DFT results

* uncovered (110) face of molybdenum, band of the symmetric Mo-C stretch of CH2 bonded to C and two Mo (mixed with the skeletal bend at CH2 bonded to C and three Mo; one mode per cell) at the reacting site after the step Et* → CH2=CH2* + H* (earlier: Et is adsorbed alone), 1.1 nm² cell: rev-vdW-DF2 (remark: the product may have lower forms) average bond length for the stretching mode 2.213 Å
* NH2/NH-terminated β-Si3N4(0001) (6.0 NH2 nm⁻², 6.0 NH nm⁻²), band of the antisymmetric N-H stretch of hydrogen-bonded NH2 bonded to Hf and Si (one mode per cell) at the reacting site before the step N-HfCl3* + N2H4 → N-HfCl2(NHNH2)* + HCl (earlier: HfCl4 binds at N-H and loses Cl as HCl), 1.5 nm² cell: rev-vdW-DF2 average bond length for the stretching mode 1.029 Å
* otherwise H-terminated Si0.25Ge0.75(001)-(2×1), band of the antisymmetric Si-B stretch of BH2 bonded to two Si (mixed with the motion of the slab's own bonds; one mode per cell) at the reacting site after the step B2H6(g) → BH3* + BH3(g) (at the two atoms of one dimer (bare Si and bare Si)), 2.5 nm² cell: r2SCAN+rVV10 (remark: the product may have lower forms) average bond length for the stretching mode 2.237 Å, axial component of the bond's Cartesian interatomic force constant 4.3 eV/Å², proportion of the band due to the named motion 57 %
* uncovered (0001) face of ruthenium, band of the C-O stretch of CO bonded to Ru (one mode per cell) at the reacting site after the step Ni(CO)4 → Ni(CO)3* + CO*, 1.0 nm² cell: r2SCAN+rVV10 (remark: the product may have lower forms) average bond length for the stretching mode 1.152 Å, axial component of the bond's Cartesian interatomic force constant 98.1 eV/Å²
* a-InGaZnO4 surface at a coverage of 6.9 OH/nm², band of the Ga-O stretch of O bonded to Ga and Si (mixed with the Si-O stretch of O bonded to Ga and Si; one mode per cell) at the reacting site after the step O-H* + SiH3(NiPr2) → O-SiH3* + HNiPr2, 1.2 nm² cell: rev-vdW-DF2 (remark: one small patch, and a learned potential made the glass; the product may have lower forms) average bond length for the stretching mode 1.806 Å
* (NH2 + H)/AlN(10-10) at full coverage (one NH2 atop each surface Al, one H atop each surface N), band of the symmetric N-H stretch of weakly hydrogen-bonded NH2 bonded to Hf (one mode per cell) at the reacting site before the step N-H* + N-Hf(NH2)3* → (N)2Hf(NH2)2* + NH3 (earlier: HfCl4 binds at N-H and loses Cl as HCl, then NH3 replaces the grafted group's Cl with NH2, releasing HCl (three times)), 0.9 nm² cell: rev-vdW-DF2 average bond length for the stretching mode 1.025 Å
* clean Si(001)-(2×1) surface, band of the As-H stretch of AsH2 bonded to Si (the higher in wavenumber of 2 such; one mode per cell) at the reacting site after the step AsH3(g) → AsH2* + H* (at the two atoms of one dimer (bare Si and bare C)), 2.4 nm² cell: r2SCAN+rVV10 (remark: the product may have lower forms) average bond length for the stretching mode 1.522 Å, axial component of the bond's Cartesian interatomic force constant 16.7 eV/Å²
* uncovered (111) face of iridium, band of the Ir-C stretch of CH3 bonded to Ir (one mode per cell) at the reacting site after the step SiMe3* → SiMe2* + Me* (earlier: SiMe3(NMe2) dissociates at its bond to NMe2), 1.0 nm² cell: GGA-PBEsol (remark: the product may have lower forms) average bond length for the stretching mode 2.108 Å
* OH-terminated α-Al2O3(0001) with 15.3 bridging OH nm⁻², band of the Al-O stretch of OH bonded to two Al (3 modes per cell) at the reacting site after the step O-H* + HfI4 → O-HfI3* + HI, 1.4 nm² cell: rev-vdW-DF2 (remark: the product may have lower forms) average bond length for the stretching mode 1.817 Å
* W(110) with 0.5 ML O in threefold hollows, (2×1), band of the Hf-O stretch of O bonded to Hf and two W (mixed with the W-O stretch of O bonded to Hf and two W; one mode per cell) at the reacting site after the step HfCl4 → HfCl3* + Cl*, 1.1 nm² cell: rev-vdW-DF2 (remark: the product may have lower forms) average bond length for the stretching mode 1.984 Å
* 4H-SiC(0001) slab with one OH adsorbed on every first-layer Si atom, band of the O-H stretch of hydrogen-bonded OH bonded to Hf and Si (the higher in wavenumber of 2 such; one mode per cell) at the reacting site after the step O-H* + Hf(NMe2)4 → O-Hf(NMe2)3* + HNMe2, 1.0 nm² cell: rev-vdW-DF2 (remark: an idealized termination; the product may have lower forms) average bond length for the stretching mode 0.989 Å
* (101) surface of α-cristobalite SiO2 with 4.9 Q³ silanols/nm², band of the O-H stretch of weakly hydrogen-bonded OH bonded to Si (the 2nd highest in wavenumber of 3 such; 2 modes per cell) at the reacting site after the step O-H* + HfCp2Cl2 → O-Hf(C5H5)2Cl* + HCl, 1.6 nm² cell: rev-vdW-DF2 (remark: the product may have lower forms) average bond length for the stretching mode 0.978 Å